Computed values

non-crystalline Ga-Zn oxide of metal composition Ga:Zn = 1:5, Zn atom (bonded to 4 O; 3.39 Å from the defect) at interstitial H (charge -1; as a hydroxyl; nearest metals Zn at 2.5 Å, Zn at 2.5 Å, Zn at 2.6 Å, Zn at 2.6 Å and Zn at 3.1 Å)
functional: r²SCAN
remark: not checked against measurements; a learned potential made the glass; metals trap two of the electrons, and in HSE06 such forms are almost never as stable as charge +1; includes a lasting rearrangement of the glass; without the cell's charged background, about 0.2 eV higher per unit of positive charge; with the core hole its sign may differ
initial-state Zn 1s core-level binding energy shift relative to the Zn average in the defect-free film: 0.17 eV
ΔEB(Zn 1s, initial state) with respect to the same site in the defect-free cell: 0.15 eV

free-standing ZrO2 slab (parent phase: polar orthorhombic Pca21, orientation: (101), cation layers: 6), polar axis c, bare
functional: HSE06 on r2SCAN+rVV10 geometries
remark: not checked against measurements; it may have no barrier to the lower form; only metastable; the k-mesh can miss a band edge
IP of the P+ surface: 5.60 eV
ionization energy of the negative polar surface: 7.19 eV
E_vac − E_CBM at the positive polar face: 1.61 eV
electron affinity (EA) on the face with negative polarisation charge: 3.20 eV
computed bandgap energy (counting any surface states): 4.0 eV

the gas-phase ligand exchange RuCp2 + AlH3 → RuHCp + AlH2Cp
functional: ωB97M-V//ωB97X-D3(BJ)
transmission coefficient κ (Eckart tunneling, highest TS, 100 °C): 1
transmission coefficient κ (Eckart tunneling, highest TS, 200 °C): 1
transmission coefficient κ (Eckart tunneling, highest TS, 300 °C): 1
transmission coefficient κ (Eckart tunneling, highest TS, 400 °C): 1

ruthenium (0001) surface with adsorbed AlCl, 1.02 nm² cell
functional: rev-vdW-DF2
remark: not checked against measurements
ΔE_ads per adsorbate (mean, 1.0 nm^-2, negative = exothermic): -3.06 eV
ΔE_ads per adsorbate (mean, 7.9 nm^-2, negative = exothermic): -3.42 eV
ΔE_ads per adsorbate (mean, 8.8 nm^-2, negative = exothermic): -3.27 eV

isolated neutral Ne–Ca diatomic system, lowest electronic state found, spin-unrestricted
functional: scalar-relativistic r2SCAN
expectation value of the S² operator with the atoms 1.5 Å apart: 0.00
expectation value of the S² operator with the atoms 1.6 Å apart: 0.00
expectation value of the S² operator with the atoms 1.8 Å apart: 0.00
expectation value of the S² operator with the atoms 2 Å apart: 0.00
expectation value of the S² operator with the atoms 2.2 Å apart: 0.00
expectation value of the S² operator with the atoms 2.4 Å apart: 0.00

SiF4 adsorbed on hydroxylated α-Al2O3(0001), with 15.3 bridging OH per nm², coverage 0.73 per nm², intact
functional: r2SCAN+rVV10
remark: a bond of the surface opens
net Bader charge of the adsorbate: -0.06 e
VL shift upon adsorption: 1.09 eV

monolayer InSe on a polar monolayer of α-In2Se3-type Ga2Te3, 1×1 on 1×1 cells, the polar layer strained to fit, the polar layer's dipole away from InSe, which lies on its sixfold side
functional: HSE06-D3(BJ) on r2SCAN+rVV10 geometries
remark: not checked against measurements
vacuum-to-vacuum electrostatic potential step (top minus bottom): -0.957 V

Si(100)-(2×1), with one Cl on each dimer atom, C atom (bonded to 2 H and 2 C; one of 2 alike) of intact adsorbed BuNH2, coverage 0.85 per nm²
functional: PBEsol ΔSCF on r2SCAN+rVV10 geometries
remark: not checked against measurements
core-level C 1s binding-energy shift (relative to C bonded to 2 H and 2 C in gaseous BuNH2, 1.52 and 1.52 Å from its heavy neighbours): 0.17 eV